Simulation summary

formula & space group & method & remark & mixing energy relative to K2SnF6 and Cs2SnF6 in the P-3m1 structure [meV/atom] \\
\hline
CsKSnF6 & P3m1, no. 156 & TPSS & doubtful: the cell and its end members may not have kept one structure & 11.48 \\